[Sb(HPO4)(OH)2(H2O)]- in aqueous media, seesaw, singlet, ligand bound by 1 phosphoryl O, protonated at phosphoryl O; ligand, in any protonation state: phosphate
functional: B3LYP-D4/C-PCM with 12 explicit outer waters
mean length of the Sb–O bonds to the ligand's phosphoryl donors: 2.136 angstrom
mean Sb–O(hydroxo) distance: 2.030 angstrom
average Sb–OH₂ bond length: 2.494 angstrom
number of solute–outer water hydrogen bonds with the solute as donor: 3
number of hydrogen bonds accepted from outer-sphere water molecules: 9